First-principles data

Ca2Rh5SiB2 (P4/mbm) by DFT-r2SCAN -> E_f -0.71 eV/atom
AgZnAsS3 (Cc) by DFT-r2SCAN -> E_f -0.41 eV/atom